formula & symmetry & theory & remark & result \\
\hline
Sn2Si5 & C2/m & DFT (PBEsol) & - & shear modulus (Hill average) 45.14 GPa; Young's modulus (Hill average) 112.0 GPa; Poisson's ratio (Hill average) 0.241; Vickers hardness (empirical estimate) 6.816 GPa; longitudinal speed of sound in a polycrystal 5.911 km/s; transverse speed of sound in a polycrystal 3.453 km/s \\
FePtCu & Imm2, No. 44 & DFT-LDA & - & net magnetic moment 1.06 μB/atom \\
La6BiSb3Te2 & P-1 & DFT (r2SCAN) & - & lattice constant a 4.634 Å; lattice constant b 9.281 Å; lattice constant c 10.37 Å \\
U₂Co₂Sn & P4/mbm, No. 127 & rVV10 & doubtful & volume 18.8 Å³/atom \\